DFT results

compound & symmetry & case & functional & remark & result \\
\hline
Pd2AuCuSn4 & P-3m1 & - & DFT-HSE06 & - & computed bandgap 0.0 eV \\
ZrSn2PtSe8 & C2 & sheet, 1 layer & r2SCAN+rVV10 & - & EA 5.1 eV \\
CaMgF4 & C2/c & - & MACE-MPA-0 (machine-learned potential) & - & volume 13 Å^3/atom \\
Pd$_2$NiAu (10$\bar{1}$0) surface & R$\bar{3}$m, no. 166 & thickness t = 5.6 Å & DFT-r2SCAN & - & nearest-neighbor distance averaged over all atoms 2.569 Å; slab thickness between the outermost nuclei 5.128 Å; shortest interatomic distance 2.368 Å \\
Cr$_3$Mn$_3$O$_8$ & C2/m, no. 12 & point defect W$_{\mathrm{Cr}}$ (site 1 of 2), site fraction 1/6 & DFT-PBEsol & not the ground state; doubtful: the moment doesn't fit the electron count, so bands are partly filled on this k-mesh & computed gap between the highest occupied and lowest unoccupied levels 0.000 eV \\
ordered In$_{0.25}$Ga$_{0.75}$P$_{0.25}$As$_{0.75}$ & P1, no. 1 & point defect Sb$_{\mathrm{As}}$ (next to 2 Ga and 2 In), site fraction 1/12 & DFT-HSE06 & - & computed widest band gap in the vicinity of the Fermi level 0.794 eV; computed gap between the highest occupied and lowest unoccupied levels 0.794 eV \\
D022 niobium trialuminide & - & point defect Re$_{\mathrm{Nb}}$, site fraction 1/9 & DFT-r2SCAN & - & density of states within about 0.4 eV of the Fermi energy 0.213 states/eV per atom \\
Ag3PS4 & Pmn21 & Ga substituting for Ag (site 1 of 2), 1 in 12 & rev-vdW-DF2 & doubtful: it includes the strain energy of another functional's geometry & energy of substitution 0.0 eV \\
La$_2$PtCu$_3$Al$_4$ & P$\bar{4}$m2, no. 115 & point defect Cd$_{\mathrm{Al}}$ (site 2 of 3), site fraction 1/16 & DFT-PBEsol & - & density of states within about 0.4 eV of the Fermi energy 0.664 states/eV per atom \\
Ti3Co3NiPtAl2 & Cm & - & PBEsol+DMFT & - & maximum long-time d-shell magnetic moment in the paramagnetic phase 0.591 μB; max. instantaneous d moment 1.602 μB; m*/m$_{band}$ 1.622 \\
MnCo$_2$Ge & Fm$\bar{3}$m, no. 225 & point defect Na$_{\mathrm{Ge}}$, dopant: Na, 25% & DFT-PBEsol & - & density of states within about 0.4 eV of the Fermi energy 0.579 states/eV per atom; spin polarization near E$_F$ 56.63 %; net spin magnetization integrated over the cell 17.16 μB; largest local spin magnetic moment μ$_{spin}$ 2.975 μB \\
Zr$_2$NbSe$_6$ & C2/m, no. 12 & sheet, 2 monolayers & r2SCAN+D3(BJ) & - & energy of cleavage 0.4 J m-2 \\
Zr$_3$CP (100) surface & Cmcm, no. 63 & thickness t = 5.2 Å & BLYP & - & density of states within about 0.2 eV of the Fermi energy 0.774 states/eV per atom \\
Ag4NdLa2Mg4 & No. 71 & - & DFT-PBEsol & - & mass per unit volume 5.966 g/cm³; nearest-neighbor distance averaged over all atoms 2.908 Å; cell parameter a 4.400 Å; lattice parameter b 8.030 Å; unit-cell parameter c 14.98 Å; La–neighbour distance averaged over the 13 closest atoms 3.343 Å \\
Sc$_6$BiO$_{12}$ & R$\bar{3}$, no. 148 & point defect Bi$_{\mathrm{i}}^{0}$, relative to the pure elements, supercell of 38 atoms & rMS-RPBEl & doubtful: it includes the strain energy of another functional's geometry & ΔE$_f$ 1.6 eV \\
ordered PbSbO$_2$I$_{0.5}$Cl$_{0.5}$ & Amm2, no. 38 & - & DFT-HSE06 & - & mass per unit volume 6.947 g/cm³; nearest-neighbor distance averaged over all atoms 2.416 Å; cell parameter a 5.480 Å; lattice parameter b 5.739 Å; unit-cell parameter c 13.44 Å; I–neighbour distance averaged over the 20 closest atoms 3.781 Å \\